1. Hf(NH2)Cl2/HfN(100) with mixed Hf/N termination: rev-vdW-DF2 minimum adsorbate–surface Hf–N distance 2.07 Å, minimum Hf-Hf bond length between adsorbate and surface 3.10 Å, minimum adsorbate–surface Cl–Hf distance 2.63 Å, minimum adsorbate–surface N–Hf distance 2.31 Å, largest Hf-Cl bond length inside the adsorbate 2.57 Å, Hf–N bond distance in the adsorbate 2.18 Å